{"formula": "ZrO2 in the tetragonal P42/nmc phase with 18.8% germanium substitution on the cation sublattice", "case": "zero external stress, random alloy modelled by one Zr26Ge6O64 SQS", "xc": "r2SCAN+rVV10", "remark": "not checked against measurements", "smallest pseudocubic lattice constant [Å]": 5.022, "intermediate pseudocubic lattice parameter [Å]": 5.023, "longest pseudocubic lattice parameter [Å]": 5.237}
{"formula": "Co-doped, O-deficient tetragonal Hf0.5Zr0.5O2 (P42/nmc) with Co on 3.12% of cation sites and compensating vacancies on 1.56% of O sites", "case": "zero external stress, random alloy modelled by one Zr16Hf15CoO63 SQS", "xc": "r²SCAN", "remark": "not checked against measurements", "smallest pseudocubic lattice constant [Å]": 5.079, "intermediate pseudocubic lattice parameter [Å]": 5.079, "longest pseudocubic lattice parameter [Å]": 5.202}